Ca2In4O7N (space group P1), far pair by SOGGA11 -> net spin moment of the cell 2 μB, largest spin moment on one atom 0.471 μB
Rb₃FeO₃ (space group No. 12), point defect N_O (5-fold site), sublattice concentration 1/12 by r2SCAN+rVV10 -> net spin moment of the cell 1 μB, largest spin moment on one atom 3.661 μB
GaAl₅P₂As₄ (space group No. 156), point defect Al_P× (next to 4 Al), periodic cell with 48 atoms by PBEsol (remark: doubtful) -> net spin moment of the cell 0.222 μB, largest spin moment on one atom 0.035 μB
NpSeO₅, point defect Sc_Np in a sheet, sublattice concentration 1/4 by r²SCAN -> net spin moment of the cell 0.000 μB, largest spin moment on one atom 0.000 μB
GaAl2AsSb2 (space group P3m1), Sn substituting for Al (site 1 of 4), 1 in 16 by AM05 (remark: doubtful: the moment doesn't fit the electron count, so bands are partly filled on this k-mesh) -> net spin moment of the cell 0.557 μB, largest spin moment on one atom 0.091 μB
BeLa3CrS7 (space group P63), neutral S vacancy (site 2 of 3), 24-atom cell by PBEsol (remark: not the ground state) -> net spin moment of the cell 6 μB, largest spin moment on one atom 2.538 μB
InGaSSe (space group C2/m), P substituting for S, 1 in 6 by GAM (remark: doubtful) -> net spin moment of the cell 0.332 μB, largest spin moment on one atom 0.093 μB
ordered Mg₀.₅Zn₀.₅MoN₂ (space group No. 164), point defect V_Mo×, periodic cell with 32 atoms by SCAN (remark: doubtful: the moment doesn't fit the electron count, so bands are partly filled on this k-mesh) -> net spin moment of the cell 0.624 μB, largest spin moment on one atom 0.175 μB
NaHgF3 (space group R3c), neutral Na-on-Hg antisite, 40-atom cell by r2SCAN+D4 -> net spin moment of the cell 1 μB, largest spin moment on one atom 0.079 μB
Zn2TiO4 (space group P4322), Mo substituting for Ti, 1 in 4 by GAM -> net spin moment of the cell 1.999 μB, largest spin moment on one atom 1.699 μB
MgMnBi₂S₄Br₂ (space group No. 12), point defect V_Br×, periodic cell with 30 atoms by r²SCAN (remark: not the ground state; doubtful: the moment doesn't fit the electron count, so bands are partly filled on this k-mesh) -> net spin moment of the cell 14.89 μB, largest spin moment on one atom 4.489 μB
Cs₂AcLaS₄ (space group No. 10), point defect V_Ac×, periodic cell with 32 atoms by r²SCAN -> net spin moment of the cell 2.999 μB, largest spin moment on one atom 0.319 μB
ordered Sr₁.₂₅Ca₀.₇₅Si (space group No. 6), point defect V_Sr× (site 1 of 5), periodic cell with 24 atoms by LDA (remark: doubtful: the moment doesn't fit the electron count, so bands are partly filled on this k-mesh) -> net spin moment of the cell 1.317 μB, largest spin moment on one atom 0.267 μB
YTiSi₂O₇ (space group No. 5), point defect H_O (site 2 of 4), 4.76% H doping by PBEsol -> net spin moment of the cell 4 μB, largest spin moment on one atom 0.997 μB
SiO₂ (space group No. 15), vanadium atom occupying a Si lattice site (site 1 of 2), 8.33% V doping by r²SCAN -> net spin moment of the cell 1 μB, largest spin moment on one atom 0.790 μB
ZnMoO₄ (space group No. 12), point defect Cl_O (site 3 of 5), sublattice concentration 1/16 by PBEsol -> net spin moment of the cell 1 μB